## Cs15O4Te3 in P63/mmc, No. 194
r²SCAN+rVV10 results
formation energy: -1.14 eV per atom